Simulation summary

orthorhombic perovskite neodymium gallate, wavelength: 193, thickness: 2000, diameter: 80, bias: 5, gap: HSE06, bands: semilocal by HSE06, without spin-orbit coupling (remark: 4f levels left out) -> calculated band gap in the photodiode 5.59 eV
CaPb$_{4}$Te$_{5}$ in C2/m, wavelength: 850, thickness: 600, diameter: 5, bias: 1.2, gap: HSE06, bands: hse06 by HSE06, with r²SCAN's spin-orbit correction -> calculated band gap in the photodiode 0.69 eV